DFT results

Task: estimate the MACE-MPA-0 (machine-learned potential) result for hexagonal ordered Si0.25Ge0.75 in P-6m2 (+2% uniaxial strain parallel to [1-100]).
Answer: lowest Γ-point phonon frequency excluding acoustic modes (imaginary reported as negative) 59.46 cm^-1

Task: estimate the PBEsol result for hexagonal ordered NiAs0.5Sb0.5 in P-6m2.
Answer: lowest Γ-point phonon frequency excluding acoustic modes (imaginary reported as negative) 122.9 cm^-1

Q: What does GFN1-xTB (tight binding) give for rhombohedral B2NP in R3m ((0001) plane strained biaxially by -1.6%)?
A: The lowest Γ-point phonon frequency excluding acoustic modes (imaginary reported as negative) is 280.7 cm^-1.

Q: What does SevenNet-l3i5 (machine-learned potential) give for tetragonal Zr2PtCu in P4/mmm?
A: The lowest Γ-point phonon frequency excluding acoustic modes (imaginary reported as negative) is 46.90 cm^-1.

Task: estimate the LDA result for trigonal CdSiSb2 in P3m1.
Answer: lowest Γ-point phonon frequency excluding acoustic modes (imaginary reported as negative) 30.90 cm^-1

Q: What does optB88-vdW give for half-Heusler YPtBi (+2% uniaxial strain parallel to [111])?
A: The lowest Γ-point phonon frequency excluding acoustic modes (imaginary reported as negative) is 107.7 cm^-1.

Q: What does r²SCAN give for Cd3BeSe3Te in P3m1?
A: The lowest Γ-point phonon frequency excluding acoustic modes (imaginary reported as negative) is 27.76 cm^-1.

Q: What does CHGNet 0.3.0 (machine-learned potential) give for hexagonal ScB2 in P6/mmm (lattice fixed to that of YB2)?
A: The lowest Γ-point phonon frequency excluding acoustic modes (imaginary reported as negative) is 108.8 cm^-1.